{"compound": "Tl2CuCdScTe4", "space_group": "No. 160", "method": "HSE06", "calculated energy gap [eV]": 0.98}
{"compound": "Sr3Y2O6", "space_group": "No. 164", "method": "r2SCAN+rVV10", "total magnetic moment per atom [μ_B/atom]": 0.00}
{"compound": "LiNbO3-type manganese(II) titanate", "method": "r2SCAN+U", "shear modulus of elasticity [GPa]": 76, "elastic modulus (E) [GPa]": 198}
{"compound": "Cu2PdO4", "space_group": "No. 74", "method": "r2SCAN+U", "remark": "the magnetic order is undecided", "total magnetic moment per atom [μ_B/atom]": 0.29}
{"compound": "V6CoGa", "space_group": "No. 210", "method": "r2SCAN", "shear modulus of elasticity [GPa]": 90, "elastic modulus (E) [GPa]": 232}
{"compound": "Lu2Sc2C3", "space_group": "No. 199", "system": "temperature: 600, bands: hse06, carriers: holes, doping: 19", "method": "phonons at Γ and the response to a field (r2SCAN)", "ε_s (AMSET input)": 50.4, "effective polar phonon energy [meV]": 48}
{"compound": "SbSe", "space_group": "No. 64", "method": "HSE06", "calculated energy gap [eV]": 0.56}
{"compound": "antiperovskite Sc3InN", "space_group": "No. 221", "method": "r2SCAN", "electrical resistivity due to phonon scattering at 300 K in the direction of highest conductivity, calculated with r²SCAN [μΩ cm]": 21.50, "maximum-to-minimum directional resistivity ratio from the r²SCAN functional": 1.00, "phonon-limited resistivity at 77 K from the Ziman formula (r2SCAN) [μΩ cm]": 1.61, "temperature coefficient of resistivity (TCR) due to electron-phonon scattering at 300 K, calculated with r2SCAN [% per K]": 0.423, "Drude relaxation time at 300 K (r2SCAN) [fs]": 25.8, "Drude plasma frequency calculated with r2SCAN [eV]": 2.97}
{"compound": "Sc5ZrN4", "space_group": "No. 12", "method": "isotropic Eliashberg theory in r2SCAN", "r2SCAN-based isotropic Migdal–Eliashberg critical temperature corrected for spin-orbit interaction where applicable [K]": 0.0}
{"compound": "Ba3Mg2Cd3", "space_group": "No. 193", "method": "r2SCAN, from the optical spectrum", "plasma frequency of the conduction electrons [eV]": 2.32}
{"compound": "Mg13HgSi7", "space_group": "No. 146", "system": "temperature: 300, bands: hse06, carriers: holes, doping: 19", "method": "AMSET without the carriers' screening of phonons (r2SCAN's bands fitted to HSE06's, with spin-orbit coupling)", "AMSET-calculated hole mobility μ_h at 300 K [cm²/Vs]": 189, "hole drift mobility along the second-best axis at T = 300 K from AMSET [cm²/Vs]": 186, "POP share of the total hole scattering rate at 300 K (pure crystal) [%]": 91, "inverse hole lifetime due to polar phonons in the impurity-free crystal at 300 K [per ps]": 23.5, "AMSET carrier mobility at a p-type doping level of 10¹⁹ cm⁻³ and T = 300 K [cm²/Vs]": 122, "hole conductivity σ_p from AMSET (10¹⁹ holes/cm³, 300 K) [S/cm]": 195}
{"compound": "Ga4NbO8", "space_group": "No. 12", "method": "r2SCAN", "shear modulus of elasticity [GPa]": 74, "elastic modulus (E) [GPa]": 192}
{"compound": "gallium(II) selenide (GaSe)", "space_group": "No. 58", "method": "r2SCAN+rVV10", "shear modulus of elasticity [GPa]": 18, "elastic modulus (E) [GPa]": 44}
{"compound": "Pd2Ga2Al", "space_group": "No. 164", "method": "r2SCAN, from the Fermi surface", "mean intraband plasma frequency [eV]": 5.85}
{"compound": "Ra4Ba4PtHf7O24", "space_group": "No. 164", "method": "r2SCAN", "bulk modulus K [GPa]": 147}
{"compound": "RhGa3", "space_group": "No. 63", "system": "spin-orbit: if heavy", "method": "isotropic Eliashberg theory in r2SCAN", "superconducting transition temperature from isotropic Eliashberg theory [K]": 1.6}
{"compound": "CaLuHf2N4", "space_group": "No. 166", "method": "r2SCAN", "plasma energy (minimum over polarisation directions) [eV]": 3.65, "intermediate-to-maximum principal plasma frequency ratio": 1, "solar absorptance α_s (flat surface) [%]": 49, "visible light transmission (VLT) at 10 nm film thickness [%]": 95, "localized surface plasmon resonance quality factor −ε_1/ε_2 at 633 nm": 0.00, "reflectance at 633 nm [%]": 11}
{"compound": "Ca2NbMoO6", "space_group": "No. 14", "method": "r2SCAN+U", "bulk modulus K [GPa]": 173}
{"compound": "LaYMgSiO6", "space_group": "No. 4", "method": "HSE06", "V/N [Å³/atom]": 10.7}
{"compound": "calcium bichromate (CaCr2O7)", "space_group": "No. 4", "method": "DD-r2SCANH", "calculated energy gap [eV]": 6.35}
{"compound": "TiRuP4", "space_group": "P2/m", "method": "HSE06", "E_form [eV per atom]": -0.60}
{"compound": "Li2ZnTe2", "space_group": "Fdd2", "method": "DD-r2SCANH with spin-orbit coupling", "calculated energy gap [eV]": 2.93}
{"compound": "Rh2WO6", "space_group": "No. 149", "method": "r2SCAN+U", "bulk modulus K [GPa]": 236}
{"compound": "Fe7TaO12", "space_group": "No. 9", "method": "r2SCAN", "max. atomic moment [Bohr magnetons]": 3.73, "μ_0M_s [T]": 0.00, "magnetic energy difference ΔE = E_other − E_FM (lowest-energy other order) [meV per magnetic atom]": -188}